Simulation summary

Compound; Space group; System; Method; Tensile surface stress averaged over directions [N/m]
rock-salt YS; -; (100) slab, outermost layer YS, subsurface YS; DFT-r2SCAN; 1.7
rhombohedral Ba2NCl; No. 166; (10-14) slab, outermost layer Ba, subsurface NCl; r²SCAN+rVV10; 0.9